First-principles data

compound  space group  system  functional  remark  result
bixbyite In2O3  Ia-3  Ca on In's site, charge +1, spin 1, on the In site with 6 O at a mean 2.18 Å, about Ci symmetry, nucleus: In with 5 O at 2.08 to 2.21 Å, 2.55 Å from the atom with the most spin, mean of 2 alike  DD-PBE0 on HSE06 geometries  a lower, rearranged state exists  C<sub>Q</sub>(¹¹⁵In) 112 MHz; net spin within the atom's Voronoi cell -0.007 electrons
polar orthorhombic (Pca21) ZrO2 with Sr on 6.25% of the cation sites and compensating vacancies on 3.12% of the O sites  -  (001) film at +2% biaxial strain, one quasi-random Zr30Sr2O62 cell  GGA-PBEsol  not checked against measurements  mean static dielectric constant at fixed strain 29.8; film k value (static, out-of-plane, fixed strain) 31.8; tr(ε<sub>∞</sub>)/3 5.35; ε<sub>a</sub> at fixed strain (static, long axis) 25.4; static dielectric constant along b at fixed strain 32.1; static dielectric constant parallel to the polarization axis c at constant strain 31.8
clean Si<sub>0.5</sub>Ge<sub>0.5</sub>(100)-p(2×2) surface with buckled dimers  -  recoil ejection of Ge from the surface, kick 50° from the outward normal at a random open azimuth to the Ge atom, which has 2 Ge-Ge and 1 Ge-Si bonds to the surface and is outermost, 1.22 nm² cell at 0 K, one trajectory after a recoil of 11.74 eV  r2SCAN molecular dynamics  -  instantaneous E<sub>k</sub> of Ge in the surface-normal direction at 14.46 fs 4.25 eV; instantaneous E<sub>k</sub> of Ge in the surface-normal direction at 30.63 fs 3.07 eV; instantaneous E<sub>k</sub> of Ge in the surface-normal direction at 50.62 fs 2.21 eV; instantaneous E<sub>k</sub> of Ge in the surface-normal direction at 71.95 fs 1.75 eV; instantaneous E<sub>k</sub> of Ge in the surface-normal direction at 96.1 fs 1.47 eV; instantaneous E<sub>k</sub> of Ge in the surface-normal direction at 122.44 fs 1.16 eV
gas-phase dissociative electron attachment e⁻ + Hf(NMe2)2(OH)2 → Hf(NMe2)2(OH) + OH⁻  -  -  ωB97M-V//ωB97X-D3(BJ)  not checked against measurements  E<sub>th</sub> (thermochemical, 0 K) 4.06 eV
amorphous In-Ga-Zn-O (In:Ga:Zn = 1:1:2)  -  O atom (bonded to 2 In and 1 Ga at 1.84 to 2.14 Å), quenched sample no. 3, free of defects  HSE06 on r2SCAN geometries  such values missed their lab check; a learned potential made the glass  C_Q (e²qQ/h) of ¹⁷O 5.71 MHz
amorphous In-Ga-Zn-O (In:Ga:Zn = 3:1:1)  -  O atom (neighbours In at 2.10 Å (which has 5 O), In at 2.16 Å (4 O), In at 2.26 Å (6 O), In at 2.45 Å (6 O); 2.27 Å from the defect) at an O vacancy (charge +2; the missing O was bonded to 3 In; nearest metals In at 2.1 Å, In at 2.2 Å, In at 2.3 Å, In at 3.2 Å and In at 3.3 Å), broadened by 1 eV, energy scale aligned to the experimental peak of ZnO  r2SCAN with a full core hole  not checked against measurements; a learned potential made the glass  O K-edge XANES peak height (absolute cross section, peak 1 of 2) 0.97 Mb; maximum cross-section σ<sub>max</sub> of O K-edge absorption peak 2 of 2 0.62 Mb
gas-phase ion-pair formation e⁻ + SnMe2(NH2)2 → SnMe2(NH2)⁺ + NH2⁻ + e⁻  -  -  CCSD(T)//ωB97X-D3(BJ)  not checked against measurements  E<sub>th</sub> (thermochemical, 0 K) 8.76 eV
amorphous Si<sub>3</sub>N<sub>4</sub> with surface densities of 4.3 NH<sub>2</sub> and 4.3 NH per nm²  -  HfCl4 adsorbed on a full inhibitor layer of acetic acid (bound by AcOH + NH2* → C2H3O2* + NH3; 4.3 per nm²), less one molecule per cell,, lateral cell area: 1.16 nm²  r2SCAN+rVV10  one patch of a glass that a learned potential made; the slab has a lower form  d<sub>min</sub>(Cl_molecule–H_surface) 2.25 angstrom; d<sub>min</sub>(Hf_molecule–N_surface) 2.35 angstrom; shortest Hf–O distance between the molecule and an inhibitor (Hf in the molecule, O in the inhibitor) 2.14 angstrom; Δz of the precursor's Hf from the undisturbed layer's top heavy atom, positive above it -0.6 angstrom; net QTAIM (Bader) charge of the adsorbed species -0.13 e
Si(100)-(2×1) with H-Si-Si-H dimers versus OH-terminated amorphous SiO<sub>2</sub> (4.1 groups/nm²)  -  initial uptake of (cyclopentadienyl)tris(dimethylamido)hafnium with no inhibitor, precursor partial pressure 10 Pa  transition-state theory on HSE06-D3(BJ)//r2SCAN+rVV10 (no better than guessing on published processes)  r2SCAN+rVV10 missed its lab check on sticking probabilities; first steps on ideal surfaces, not a film's selectivity; one patch of a glass that a learned potential made; the slab has a lower form; this approach missed its lab check on selectivity  log10 uptake selectivity (rate on H-terminated Si over rate on SiO<sub>2</sub>) at 150 °C -4.2; log10 uptake selectivity (rate on H-terminated Si over rate on SiO<sub>2</sub>) at 250 °C -4.6; log10 uptake selectivity (rate on H-terminated Si over rate on SiO<sub>2</sub>) at 350 °C -4.8
gas-phase reaction Mo(CO)5 + cyclo[NHSiH2NHSiH2] → MoH(cyclo[NSiH2NHSiH2])(CO)5  -  second reactant: a molecular model of a silazane ring of two Si; surface modeled: silicon nitride  transition-state theory with Eckart tunneling on ωB97M-V//ωB97X-D3(BJ)  not checked against measurements; a structure keeps a stray imaginary mode  log10 per-collision reaction probability (HPL, 100 °C) -16.1; log10 per-collision reaction probability (HPL, 200 °C) -13.8; log10 per-collision reaction probability (HPL, 300 °C) -12.3; log10 per-collision reaction probability (HPL, 400 °C) -11.3
Σ15 (5-12)[11-2] symmetric tilt grain boundary in rock-salt TiN  -  -  RPBE  not checked against measurements  excess energy of the grain boundary per unit area 2.055 J/m^2
GaN  -  antisite Ga on the N sublattice, net spin moment: 2 μB for charge 0, 1 μB for charge -1  r²SCAN  from an extrapolated curve; such barriers missed their lab check, and real ones can be far lower  classical barrier for hole capture at charge state -1 (configuration-coordinate diagram) 1.33 eV